DFT results

Task: estimate the optB88-vdW result for Co substituting for Ni (site 2 of 2) in TiNi3Si8 (R-3m) (1 in 12).
Answer: mean density of states in a window of roughly ±0.4 eV centred on EF 0.381 states/eV per atom

Task: estimate the HSE result for the (110) surface of InTaO3 (C2/m) (12.5 Å film).
Answer: calculated minimum direct energy gap 2.515 eV

Task: estimate the PET-MAD-S 1.6 (machine-learned potential) result for SrCaTe4 (P4/nbm, tetragonal).
Answer: elastic stiffness constant C44 20.39 GPa, maximum zone-centre phonon frequency ω_max of the modelled cell 186.4 cm-1, VRH Poisson's ratio 0.264, longitudinal wave velocity of the polycrystalline aggregate 3.456 km s⁻¹, transverse acoustic velocity vT in polycrystalline form 1.956 km s⁻¹ and θD from elastic constants 201.6 K

Q: What does DFT-LDA give for the (110) surface plane of Sr4CaTe5 (I4/mmm, tetragonal) (9.8 Å film)?
A: The E_vac − E_CBM is 2.45 eV.

Q: What does N12-SX give for the (100) surface plane of Cd4ZnTe5 (I-4, tetragonal) (10.1 Å film)?
A: The E_vac − E_CBM is 3.60 eV.

Task: estimate the HSE06+D3(BJ) result for a two-dimensional crystal of cupric sulfate (P2_1/m, monoclinic) (2 layers) (remark: not the ground state).
Answer: net spin moment 0.17 μB per atom

Q: What does r²SCAN give for the (10-10) surface plane of Hf2V3Fe (P6_3/mmc, hexagonal) (4.4 Å film)?
A: The calculated electronic band gap is 0.00 eV.

Task: estimate the HISS result for YSc4Pd5 (P4/mmm, tetragonal).
Answer: mean density of states in a window of roughly ±0.2 eV centred on EF 0.412 states/eV per atom